1. Cu$_2$BeSiTe$_4$ (I$\bar{4}$, #82): r2SCAN meta-GGA E$_f$ -0.21 eV/atom
2. HfCl (R$\bar{3}$m, #166): r2SCAN+rVV10 E$_f$ -1.53 eV/atom
3. Ni$_3$Si$_2$ (Cmcm, #63): DFT (PBEsol) E$_f$ -0.61 eV/atom [observed: Ni3Si2 (orthorhombic, Cmc21): formation enthalpy -224 kJ/mol (298 K)]
4. Ag$_2$Ta$_4$O$_{11}$ (R$\bar{3}$c, #167): HSE06 hybrid DFT E$_f$ -2.46 eV/atom
5. Cu2ZnGeSe2S2 (Pmn21): HSE06+D3 E$_f$ -0.51 eV/atom
6. Ca$_3$UO$_6$ (P2$_1$/c, #14): r2SCAN meta-GGA E$_f$ -3.40 eV/atom [observed: Ca3UO6 (phase not stated): formation enthalpy -3305.4 kJ/mol (298.15 K, solution calorimetry)]
7. PtAsBr (P4$_2$/mmc, #131): r2SCAN meta-GGA E$_f$ -0.46 eV/atom
8. CoNiAs$_2$ (P$\bar{3}$m1, #164): r2SCAN meta-GGA E$_f$ -0.22 eV/atom
9. Tl$_4$SiS$_4$ (Cc, #9): r2SCAN meta-GGA E$_f$ -0.64 eV/atom
10. Bi2SeS2 (Pnma): rev-vdW-DF2 E$_f$ -0.40 eV/atom
11. Ti2VO4 (Fdd2): r2SCAN+U E$_f$ -2.83 eV/atom
12. Mg$_4$ZnO$_5$ (I4/m, #87): r2SCAN meta-GGA E$_f$ -2.69 eV/atom
13. Sc$_4$C$_2$As (R$\bar{3}$m, #166): r2SCAN meta-GGA E$_f$ -0.81 eV/atom
14. Lu$_7$GaTa$_8$O$_{32}$ (C2, #5): r2SCANh E$_f$ -3.43 eV/atom
15. KGe$_3$As$_3$ (Pnma, #62): r2SCAN meta-GGA E$_f$ -0.26 eV/atom
16. Co$_3$In$_2$ (R$\bar{3}$m, #166): r2SCAN meta-GGA E$_f$ 0.11 eV/atom